Simulation summary

Crystal; Symmetry; Case; Method; Calculated band gap [eV]
Sn2Sb2Te3S2; Cm, #8; -4.5% biaxial strain in the (100) plane, other dimensions held; DFT (PBEsol); 0.00